{"compound": "CrNi7", "space_group": "P4/mmm, no. 123", "method": "GGA-PBEsol", "lattice parameter a [Å]": 4.912, "lattice parameter c [Å]": 3.449}
{"compound": "zinc aluminate spinel", "space_group": "Fd-3m, no. 227", "method": "HSE", "lattice parameter a [Å]": 8.081, "measured": "a = 8.06 Å (spinel)"}
{"compound": "Cu2NiZnTe4", "space_group": "I-42m", "system": "P substituting for Te, 1 in 16", "method": "r²SCAN", "lattice parameter a [Å]": 5.852, "lattice parameter c [Å]": 11.53, "average distance from the impurity site to the 4 nearest atoms [Å]": 2.241, "volume change per atom [%]": -2.321}
{"compound": "purple gold (AuAl2)", "system": "Pb_Al, on 1 of 16 sublattice sites", "method": "r²SCAN", "lattice parameter a [Å]": 6.071, "average distance from the impurity site to the 4 nearest atoms [Å]": 2.757, "volume change per atom [%]": 3.038}
{"compound": "HfCo2Ga", "space_group": "Fm-3m, no. 225", "method": "r²SCAN", "lattice parameter a [Å]": 5.987, "measured": "a = 6.032 Å (L2_1)"}
{"compound": "WMoS3Se", "space_group": "P-3m1, no. 164", "system": "P_S (site 2 of 3), on 1 of 18 sublattice sites", "method": "r²SCAN+D3(BJ)", "lattice parameter a [Å]": 3.206, "lattice parameter c [Å]": 24.86, "average distance from the impurity site to the 3 nearest atoms [Å]": 2.393, "volume change per atom [%]": -0.542}
{"compound": "CaAg2Sn", "space_group": "Pmmn, no. 59", "system": "Sr_Ca, on 1 of 8 sublattice sites", "method": "GGA-PBEsol", "lattice parameter a [Å]": 4.863, "unit cell dimension b [Å]": 6.630, "lattice parameter c [Å]": 5.356, "average distance from the impurity site to the 12 nearest atoms [Å]": 3.266, "volume change per atom [%]": 2.127}
{"compound": "Sc4Pt3Ga", "space_group": "R-3m", "system": "In substituting for Ga, 1 in 4", "method": "r²SCAN", "lattice parameter a [Å]": 4.680, "lattice parameter c [Å]": 23.04, "average distance from the impurity site to the 14 nearest atoms [Å]": 3.065, "volume change per atom [%]": 1.091}
{"compound": "ZrRuCoGa", "space_group": "F-43m, no. 216", "system": "Mn_Co, 25% Mn doping", "method": "r²SCAN", "lattice parameter a [Å]": 6.197, "average distance from the impurity site to the 8 nearest atoms [Å]": 2.720, "volume change per atom [%]": 2.682}
{"compound": "TaNi7", "space_group": "P-6m2, no. 187", "system": "Cu_Ni (site 1 of 3), on 1 of 21 sublattice sites", "method": "r²SCAN", "lattice parameter a [Å]": 5.056, "lattice parameter c [Å]": 4.074, "average distance from the impurity site to the 12 nearest atoms [Å]": 2.525, "volume change per atom [%]": 0.364}
{"compound": "Ti3MoCo2", "system": "(101) film, ≈9-Å-thick layer, film plane {310} in the underlying cubic frame", "method": "GGA-PBEsol", "lattice parameter a [Å]": 3.022, "unit cell dimension b [Å]": 9.397, "mean nearest-neighbour (NN) spacing [Å]": 2.460, "thickness between the outermost atoms [Å]": 7.295}
{"compound": "Ag11CuSn3Sb", "space_group": "Pmm2, no. 25", "system": "Cd_Ag (site 6 of 6), on 1 of 22 sublattice sites", "method": "r²SCAN", "lattice parameter a [Å]": 4.796, "unit cell dimension b [Å]": 11.97, "lattice parameter c [Å]": 5.221, "average distance from the impurity site to the 12 nearest atoms [Å]": 3.037, "volume change per atom [%]": 0.793}
{"compound": "Mg3PdZn", "space_group": "C2/m, no. 12", "method": "r²SCAN", "lattice parameter a [Å]": 13.48, "unit cell dimension b [Å]": 4.591, "lattice parameter c [Å]": 5.701, "crystal density [g cm⁻³]": 4.650, "mean nearest-neighbour (NN) spacing [Å]": 2.679, "interaxial angle β in the conventional cell [deg]": 97.73}
{"compound": "RhNiAuIn", "space_group": "F-43m, no. 216", "system": "Ga_Au, on 1 of 8 sublattice sites", "method": "r²SCAN", "lattice parameter a [Å]": 6.244, "average distance from the impurity site to the 8 nearest atoms [Å]": 2.560, "volume change per atom [%]": -0.715}
{"compound": "Ca2MnAlO5", "space_group": "Cm", "system": "Sn substituting for Al, 1 in 4", "method": "r²SCAN", "lattice parameter a [Å]": 7.698, "unit cell dimension b [Å]": 15.06, "lattice parameter c [Å]": 5.325, "average distance from the impurity site to the 4 nearest atoms [Å]": 1.952, "volume change per atom [%]": 4.053}
{"compound": "CaTiO3 (calcium titanium trioxide)", "space_group": "Imma, no. 74", "method": "r²SCAN", "lattice parameter a [Å]": 5.422, "unit cell dimension b [Å]": 7.601, "lattice parameter c [Å]": 5.431}